Simulation summary

According to r²SCAN+rVV10, C10H6Ga2F4N4 (C2/m) (remark: doubtful: it includes the strain energy of another functional's geometry) has an energy of formation of -0.39 eV per atom.